At the r2SCAN level, the (100) surface of Bi2In4O9 [Pbam] shows a γ_surf of 0.66 J/m². According to r2SCANh, TlTiTaO5 [Pnma, No. 62] has a calculated electronic band gap of 3.77 eV.